Simulation summary

At the r2SCAN level, a Zn atom (bonded to 4 O; 3.66 Å from the defect) at an O vacancy (charge 0; the missing O was bonded to 2 Ga and 1 Zn; nearest metals In at 2.1 Å, Zn at 2.1 Å, Ga at 2.2 Å, Ga at 2.9 Å and In at 3.2 Å) in amorphous InGaZnO4 (a-InGaZnO4) (remark: such values missed their lab check; a learned potential made the glass) shows a ⁶⁷Zn NQCC (C_Q) of 19.8 MHz and an electric field gradient asymmetry parameter of 0.86.

At the LAK on r2SCAN geometries level, a Zn atom (bonded to 4 O; 3.75 Å from the defect) at an O vacancy (charge +2; the missing O was bonded to 4 Zn; nearest metals Zn at 2.4 Å, Zn at 2.5 Å, Zn at 2.5 Å, Zn at 2.7 Å and Zn at 3.6 Å) in gallium zinc oxide (amorphous, 1 Ga per 5 Zn) (remark: such values missed their lab check; a learned potential made the glass) shows a ⁶⁷Zn NQCC (C_Q) of 29.8 MHz.

According to LAK on r2SCAN geometries, a Zn atom (bonded to 4 O; 3.08 Å from the defect) at an O vacancy holding two H (charge +2; as one H on metal and a hydroxyl; the missing O was bonded to 1 In, 1 Ga and 2 Zn; nearest metals Zn at 1.7 Å, Ga at 2.0 Å, Zn at 2.1 Å, In at 3.0 Å and Ga at 3.4 Å) in amorphous In-Ga-Zn oxide (In:Ga:Zn = 3:1:2) (remark: such values missed their lab check; a learned potential made the glass; includes a lasting rearrangement of the glass) has a ⁶⁷Zn NQCC (C_Q) of 25.4 MHz.

According to LAK on r2SCAN geometries, a Zn atom (bonded to 5 O; 3.49 Å from the defect) at an O vacancy (charge +2; the missing O was bonded to 2 Ga and 1 Zn; nearest metals Ga at 2.3 Å, Zn at 2.7 Å, Ga at 3.2 Å, Ga at 3.4 Å and Zn at 3.5 Å) in a-InGaZnO (In:Ga:Zn = 1:3:2) (remark: such values missed their lab check; a learned potential made the glass) has a ⁶⁷Zn NQCC (C_Q) of 9.1 MHz.

According to LAK on r2SCAN geometries, a Zn atom (bonded to 4 O; to 5 O without the defect; 2.45 Å from the defect) at an O vacancy holding one H (charge -1; as H on metal; the missing O was bonded to 1 In and 3 Zn; nearest metals Ga at 1.5 Å, In at 1.8 Å, Zn at 2.5 Å, Zn at 2.6 Å and Zn at 3.3 Å) in a-InGaZnO (In:Ga:Zn = 1:1:4) (remark: such values missed their lab check; a learned potential made the glass; metals trap two of the electrons, and in HSE06 such forms are almost never as stable as charge +1) has a ⁶⁷Zn NQCC (C_Q) of 29.6 MHz.

At the LAK on r2SCAN geometries level, a Zn atom (bonded to 4 O; 3.27 Å from the defect) at an O vacancy holding one H (charge +1; as H on metal; the missing O was bonded to 1 In and 2 Ga; nearest metals In at 1.9 Å, Ga at 2.4 Å, Ga at 2.7 Å, Zn at 3.2 Å and Zn at 3.3 Å) in a-InGaZnO (In:Ga:Zn = 2:1:1) (remark: such values missed their lab check; a learned potential made the glass) shows a ⁶⁷Zn NQCC (C_Q) of -32.6 MHz.

At the r2SCAN level, a Zn atom (bonded to 4 O; 2.86 Å from the defect) at interstitial H (charge -1; as H on metal; nearest metals Zn at 1.6 Å, Zn at 1.7 Å, Zn at 2.9 Å, Ga at 3.0 Å and Zn at 3.2 Å) in amorphous Ga-Zn oxide (Ga:Zn = 1:2) (remark: such values missed their lab check; a learned potential made the glass; usually not the lowest form at this charge) shows a ⁶⁷Zn NQCC (C_Q) of 32.3 MHz and an electric field gradient asymmetry parameter of 0.49.

According to r2SCAN with semicore states, a Zn atom (bonded to 4 O at 1.90 to 2.08 Å) in amorphous In-Zn oxide (In:Zn = 1:3) (defect-free, quenched sample 2) (remark: such values missed their lab check; a learned potential made the glass) has a ⁶⁷Zn NQCC (C_Q) of -29.2 MHz.